Simulation summary

Calculations on Hf1 N1 Ti1 [Cmmm] with the Boltzmann equation for a metal (on r2SCAN's electron-phonon coupling, with PBEsol's spin-orbit correction) yield an electron λ_mfp (300 K, r2SCAN, any SOC correction applied) of 5.1 nm, an intrinsic (phonon-limited) resistivity ρ_e-ph at T = 300 K (r²SCAN plus SOC correction, if any) of 31.92 μΩ·cm, an electrical resistivity of a square nanowire 8 nm wide at 300 K (r2SCAN, with any SOC correction) of 23.0 μΩ·cm, a Drude momentum relaxation time of electrons at 300 K in r2SCAN, with any spin-orbit coupling correction included of 11.1 fs, a resistivity anisotropy ρ_max/ρ_min (r2SCAN, with any spin-orbit correction) of 3.15 and a ρ_ph(300 K) along the best-conducting direction (r2SCAN, SOC-corrected where applicable) of 17.45 μΩ·cm. Calculations on Ga4 Hf3 Te8 [R-3m] with HSE06 yield an atomic volume of 29 Å³ per atom.